Q: What does B3LYP-D4/C-PCM with no outer waters give for aqueous [Cu(C2H8N2)3]²⁺ (octahedral, doublet, ligand bound by 6 amine N; ligand, in any protonation state: ethylenediamine)?
A: The highest harmonic wavenumber is 3575 cm-1.